Within DFT (r2SCAN), LaPt3S4 (Pm-3n) is found to have an elastic tensor component C11 of 176 GPa, an elastic tensor component C12 of 100 GPa and an elastic tensor component C44 of 42.5 GPa. Within DFT (r2SCAN), BaRhIn (C2/m) is found to have an elastic tensor component C46 of 5.3 GPa. Y2Pd9Te (P4/mmm) was studied in DFT (r2SCAN), where its elastic tensor component C11 equals 195 GPa, its elastic tensor component C12 equals 113 GPa, its elastic tensor component C13 equals 115 GPa, its elastic tensor component C33 equals 185 GPa, its elastic tensor component C44 equals 61.0 GPa and its elastic tensor component C66 equals 63.7 GPa. Within r²SCAN+U, CsV(SO4)2 (P-3) is found to have an elastic tensor component C15 of -1.6 GPa. Within r²SCAN+U, ZnVO3 (P-1) is found to have an elastic tensor component C11 of 141 GPa, an elastic tensor component C12 of 29.8 GPa, an elastic tensor component C13 of 44.7 GPa, an elastic tensor component C22 of 115 GPa, an elastic tensor component C23 of 47.0 GPa and an elastic tensor component C33 of 92.6 GPa. Within DFT (r2SCAN), TiNb6Rh2 (C2/m) is found to have an elastic tensor component C46 of 3.4 GPa. Within DFT (r2SCAN), Cu3Sn (R-3m) is found to have an elastic tensor component C11 of 185 GPa, an elastic tensor component C12 of 87.0 GPa, an elastic tensor component C13 of 81.9 GPa, an elastic tensor component C33 of 183 GPa, an elastic tensor component C44 of 27.9 GPa and an elastic tensor component C14 of 13.5 GPa. Within DFT (r2SCAN), Y2W3Si4 (P2_1/c) is found to have an elastic tensor component C44 of 106 GPa, an elastic tensor component C55 of 107 GPa, an elastic tensor component C66 of 130 GPa, an elastic tensor component C15 of 0.6 GPa, an elastic tensor component C25 of -12.6 GPa and an elastic tensor component C35 of 14.1 GPa. Within DFT (r2SCAN), Ba2Ag2F7 (C2/m) is found to have an elastic tensor component C11 of 56.0 GPa, an elastic tensor component C12 of 37.5 GPa, an elastic tensor component C13 of 44.5 GPa, an elastic tensor component C22 of 110 GPa, an elastic tensor component C23 of 47.7 GPa and an elastic tensor component C33 of 78.6 GPa. Within DFT (r2SCAN), Cs2Zn(SO4)2·6H2O (P2_1/c) is found to have an elastic tensor component C46 of -0.1 GPa. Within DFT (r2SCAN), Zn3Ga2Al3 (Immm) is found to have an elastic tensor component C11 of 128 GPa, an elastic tensor component C12 of 57.1 GPa, an elastic tensor component C13 of 54.1 GPa, an elastic tensor component C22 of 120 GPa, an elastic tensor component C23 of 67.8 GPa and an elastic tensor component C33 of 126 GPa. Within DFT (r2SCAN), BaZn3(BO3)2F2 (P-3) is found to have an elastic tensor component C15 of -8.5 GPa.